## α-quartz SiO2(0001) with 9.7 geminal silanols per nm², etch step (*O)2Si(OH)2 + HF(g) + NH3(g) → (*O)2SiF(OH) + H2O(g) + NH3(g) (HF replacing OH, with NH3 as the proton's relay), 1.44 nm² cell
r²SCAN+rVV10 results
remark: a proton is already shared or passed in the adsorbed state
zero-point correction to the co-adsorption energy of both molecules before reaction: 0.22 eV